RPBE ΔSCF on r²SCAN+rVV10 geometries run on clean (001) face of TiSi2 in the C54 structure, N atom (in H7NSi3; bonded to 3 Si, and to Ti of the surface) of reacted trisilylamine (split into H8NSi3 (on Si and Ti) and H (on Si and Ti)), areal coverage of 0.64 per square nanometer (remark: not checked against measurements; the thin slab distorts; the surface is metastable, as it has a lower form; other products may be lower) finished: N 1s BE shift from N with 3 bonded Si neighbors in SiH3(NSi2H6) vapor (WF of the adsorbate-free surface added) = -2.43 eV
PBEsol ΔSCF on r²SCAN geometries run on ZnGaInO4 (P2/m), pair made of an Al-on-Zn substitution and a N-on-O substitution (AlZn–NO), Ga and Zn ordered in rows, charge 0, on the O site with 2 Ga at 1.89 to 1.90 Å and 2 Zn at 1.99 to 2.34 Å, atom: N with 2 Ga at 1.89 Å, 1 Zn at 1.95 Å and 1 Al at 1.99 Å, part of the defect (remark: such values missed their lab check) finished: ΔE_B(N 1s) relative to N_O (q = -1) = 0.70 eV
r²SCAN ΔSCF run on orthorhombic Hf0.5Zr0.5O2 sandwiched between two TiN(111) electrodes with 5.6 extra O/nm², N atom (bonded to 4 Ti at 1.85 to 2.43 Å; 2.2 Å from the defect's centre; 0.4 Å into the electrode from the electrode's outer plane that the polarization points towards) at interstitial O (2.6 Å into the electrode from the electrode's outer plane that the polarization points towards) in a stack (remark: atoms' shifts narrowly missed their lab check; one small model of the interface; the oxide has a head-to-head domain wall) finished: ΔE_B(N 1s) relative to the same atom in the defect-free system = -1.35 eV
HSE06 ΔSCF on r²SCAN geometries run on AlN, Ir-on-Al substitution (IrAl), charge +2, atom: N with 1 Ir at 1.93 Å and 3 Al at 1.95 Å, 1.9 Å from the defect (remark: such values missed their lab check) finished: N 1s XPS chemical shift relative to the defect-free host = 2.25 eV
PBEsol ΔSCF on r²SCAN geometries run on β-Si3N4, pair made of a C-on-Si substitution and a C-on-Si substitution (CSi–CSi), charge -2, atom: N with 2 C at 1.45 Å and 1 Si at 1.79 Å, 1.5 Å from the defect (remark: such values missed their lab check) finished: N 1s binding energy shift with respect to the corresponding site in the pristine bulk = -0.11 eV, ΔE_B(N 1s) relative to the perfect-crystal N site average = -0.01 eV
HSE06 ΔSCF on r²SCAN+rVV10 geometries run on amorphous SiO2 with 4.1 OH per nm², N atom (in a molecule with no bond to the surface; bonded to 2 C and Sn; accepting an H bond from O) of intact adsorbed Sn(NMe2)4, coverage 0.69 per nm² (remark: not checked against measurements; one small patch, and a learned potential made the glass; the surface is metastable, as it has a lower form; at best metastable, as a reacted form is lower) finished: ΔBE(N 1s) relative to N bound to 2 C and Sn in TDMASn vapor = 1.41 eV
PBEsol ΔSCF on r²SCAN+rVV10 geometries run on bare Ir(111), N atom (bonded to O, and to 3 Ir of the surface) of intact adsorbed NO, coverage 0.98 per nm² (remark: not checked against measurements) finished: N 1s BE shift from N with 3 bonded H neighbors in NH3 vapor (WF of the adsorbate-free surface added) = 0.89 eV
RPBE ΔSCF on r²SCAN+rVV10 geometries run on clean (0001) surface of cobalt, N atom (in C2H6N; bonded to 2 C, and to 2 Co of the surface) of the adsorbed product of the step SiMe3* → SiMe2* + Me* (earlier: SiMe3(NMe2) dissociates at its bond to NMe2), areal coverage of 1.19 per square nanometer (remark: not checked against measurements; the product may have lower forms) finished: shift in nitrogen 1s binding energy, after adding the work function of the surface without adsorbate, from that of N bonded to 2 C and one Si in N,N-dimethyltrimethylsilylamine vapour = -0.89 eV
HSE06 ΔSCF run on Si3N4/Al0.25Ga0.75N (polar faces), N atom (bonded to 1 Si at 1.84 Å, 1 Al at 1.91 Å and 2 Ga at 1.98 to 2.06 Å; 5.1 Å from the defect's centre; 0.7 Å into the Al0.25Ga0.75N from the interface at the N face (000-1) of Al0.25Ga0.75N) at an N vacancy (charge +3; 1.8 Å into the amorphous Si3N4 from the interface at the N face (000-1) of Al0.25Ga0.75N) in a stack (remark: atoms' shifts narrowly missed their lab check; one small model of the interface) finished: N 1s BE shift (reference: mean line position inside defect-free Al0.25Ga0.75N) = 1.58 eV
r²SCAN ΔSCF on HSE06 geometries run on SiO2/Si3N4, N atom (bonded to 3 Si at 1.71 to 1.78 Å; 3.4 Å from the defect's centre; 3.7 Å into the amorphous Si3N4 from the interface) at an N vacancy (charge -3; 5.8 Å into the amorphous Si3N4 from the interface) in a stack (remark: atoms' shifts narrowly missed their lab check; one small model of the interface; atoms move off their sites; not converged with the cell's size) finished: ΔE_B(N 1s) relative to the same atom in the defect-free system = -1.63 eV
RPBE ΔSCF on r²SCAN+rVV10 geometries run on (111)-oriented CoSi2 with a bare surface ending in the atomic planes Si, Co, Si, N atom (in C6H18N3Sn; bonded to 2 C and Sn) of reacted Sn(NMe2)4 (split into C6H18N3Sn (on Co and Si) and C2H6N (on Si)), areal coverage of 0.91 per square nanometer (remark: not checked against measurements; other products may be lower; the hole is probably overscreened in this small cell) finished: N 1s binding energy shift with respect to N bound to 2 C and one Sn in gas-phase TDMASn after adding the work function of the adsorbate-free surface = -0.03 eV
RPBE ΔSCF on r²SCAN+rVV10 geometries run on Mo(110), with half a layer of O in threefold hollows (2×1), N atom (in C6H18N3Ti; bonded to 2 C and Ti; one of 2 alike) of the adsorbed product of the step Ti(NMe2)4 → Ti(NMe2)3* + NMe2*, coverage 0.89 per nm² (remark: not checked against measurements; the product may have lower forms) finished: N 1s core-electron binding energy shift (ΔCEBE) referenced to N attached to 2 C and one Ti in gaseous Ti(N(CH3)2)4 after addition of the work function of the surface without adsorbates = -0.05 eV
r²SCAN ΔSCF run on 4H-SiC (P63mc), pair made of an As-on-Si substitution and a N-on-C substitution (AsSi–NC), 4H polytype, charge 0, on the Si site with 4 C at 1.88 to 1.89 Å and the C site with 4 Si at 1.88 to 1.90 Å, atom: N with 3 Si at 1.73 to 1.77 Å, part of the defect (remark: such values missed their lab check) finished: ΔE_B(N 1s) relative to N_C (q = +1) = -2.56 eV, initial-state N 1s binding-energy shift with respect to the N_C defect with charge +1 = -2.66 eV, N 1s XPS shift due to final-state effects (referenced to nitrogen substituting for carbon in the +1 charge state) = 0.10 eV
r²SCAN ΔSCF on r²SCAN+rVV10 geometries run on pristine wurtzite ZnO(10-10), N atom (in C2H6N; bonded to 2 C, and to 2 Zn of the surface; one of 2 alike) of the adsorbed product of the step Hf(NMe2)3* → Hf(NMe2)2* + NMe2* (earlier: Hf(NMe2)4 dissociates at its bond to NMe2), areal coverage of 0.75 per square nanometer (remark: not checked against measurements; the product may have lower forms) finished: N 1s binding energy minus that of N bonded to 2 C and one Hf in Hf(NMe2)4 gas = 0.60 eV, initial-state contribution to the N 1s core-level shift relative to N bonded to 2 C and Hf in gas-phase Hf(NMe2)4 = 1.83 eV, final-state contribution to the N 1s binding energy shift relative to N bonded to 2 C and Hf in gas-phase Hf(NMe2)4 = -1.23 eV
HSE06 ΔSCF run on Si3N4 on Si(001), N atom (bonded to 3 Si at 1.74 to 1.76 Å; 5.9 Å from the defect's centre; 0.8 Å into the amorphous Si3N4 from the interface) at a Si vacancy with added 2 H (charge -1; spin moment 1 μB; 4.3 Å into the Si from the interface) in a stack (remark: atoms' shifts narrowly missed their lab check; one small model of the interface; the mean of any spin-split line) finished: N 1s core-level shift with respect to the mean binding energy in the interior of a-Si3N4 without the defect = -0.49 eV
r²SCAN ΔSCF on r²SCAN+rVV10 geometries run on (3OH + H2O)/GaN(0001) with one adsorbate on each top-layer Ga, surface N atom (bonded to 4 Ga; 2.5 Å below the surface's top heavy atom; one of 12 alike) (remark: its lab check passed, but had no case like this; the slab has an unscreened polarization field; the surface is metastable, as it has a lower form; the slab's own field lowers the top's lines by roughly 0.2 eV against the substrate's) finished: ΔBE(N 1s) vs. the substrate peak = 0.02 eV, N 1s BE shift from the substrate line (initial-state part only) = -0.17 eV
PBEsol ΔSCF on r²SCAN+rVV10 geometries run on pristine TiN (100) facet, N atom (bonded to 2 H and C, and to Ti of the surface) of intact adsorbed BuNH2, areal coverage of 0.86 per square nanometer (remark: not checked against measurements; the hole is probably overscreened in this small cell) finished: core-level N 1s binding-energy shift (relative to N bonded to 2 H and C in gaseous BuNH2, after adding the adsorbate-free surface's work function) = -1.20 eV
HSE06 ΔSCF run on GaN(0001)–Al2O3 interface structure, N atom (bonded to 3 Ga at 1.94 to 1.98 Å and 1 Al at 1.99 Å; 2.4 Å from the defect's centre; 0.7 Å into the GaN from the interface at the N face (000-1) of GaN) at interstitial H (charge -1; 2.2 Å into the GaN from the interface at the N face (000-1) of GaN) in a stack (remark: atoms' shifts narrowly missed their lab check; one small model of the interface; the glass has partly ordered) finished: N 1s BE shift (reference: mean line position inside defect-free GaN) = -0.98 eV
PBEsol ΔSCF on r²SCAN geometries run on Si, N at an interstitial site (N_i), charge +1, atom: N with 3 Si at 1.70 to 1.78 Å, part of the defect (remark: such values missed their lab check; one k-point can split like atoms by about 0.3 eV) finished: ΔE_B(N 1s) relative to N_Si (q = -1) = 0.50 eV
r²SCAN ΔSCF on r²SCAN+rVV10 geometries run on bare alpha-Al2O3 (0001), N atom (bonded to 2 C and Hf) of intact adsorbed Hf(NEtMe)4, areal coverage of 0.73 per square nanometer (remark: not checked against measurements) finished: change in N 1s binding energy from its value for N bonded to 2 C and one Hf in tetrakis(ethylmethylamido)hafnium(IV) vapour = -0.19 eV, ΔBE_initial-state(N 1s) vs. N bonded to 2 C and Hf in Hf(NEtMe)4(g) = 0.63 eV, final-state contribution to the N 1s core-level shift relative to N bonded to 2 C and Hf in gas-phase Hf(NEtMe)4 = -0.82 eV
PBEsol ΔSCF on r²SCAN+rVV10 geometries run on hydroxylated (-111) surface of monoclinic HfO2 with 2.3 terminal and 2.3 bridging OH groups per nm², N atom (bonded to 2 C and Ta; one of 5 alike) of intact adsorbed Ta(NMe2)5, areal coverage of 0.76 per square nanometer (remark: not checked against measurements; at best metastable, as a reacted form is lower) finished: core-level N 1s binding-energy shift (relative to N bonded to 2 C and Ta in gaseous Ta(NMe2)5, 1.45, 1.45 and 2.04 Å from its heavy neighbours) = -0.68 eV
PBEsol ΔSCF on r²SCAN geometries run on h-BN (P63/mmc), Si-on-B substitution (SiB), at the measured lattice, charge +1, atom: N with 2 B at 1.44 Å and 1 Si at 1.66 Å, 1.7 Å from the defect (remark: such values missed their lab check) finished: N 1s XPS chemical shift relative to the defect-free host = 0.84 eV
RPBE ΔSCF on r²SCAN+rVV10 geometries run on clean (111) surface of rhodium, N atom (in C2H6N; bonded to 2 C, and to 2 Rh of the surface) of reacted Ta(NMe2)5 (split into C8H24N4Ta (on Rh) and C2H6N (on Rh)), areal coverage of 1.01 per square nanometer (remark: not checked against measurements; other products may be lower) finished: N 1s photoemission binding-energy shift ΔE_b from N bonded to 2 C and Ta in gas-phase PDMAT (averaged over the molecule's inequivalent atoms of this type), corrected by adding the surface's pre-adsorption work function = 0.67 eV
HSE06 ΔSCF run on SiO2/GaN (polar faces), N atom (bonded to 3 Ga at 1.84 Å; 0.0 Å from the defect's centre; 1.0 Å into the GaN from the interface at the N face (000-1) of GaN) at an N dangling bond (backed by three Ga) (charge -1; 1.0 Å into the GaN from the interface at the N face (000-1) of GaN) in a stack (remark: atoms' shifts narrowly missed their lab check; one small model of the interface) finished: N 1s BE shift (reference: mean line position inside defect-free GaN) = -1.99 eV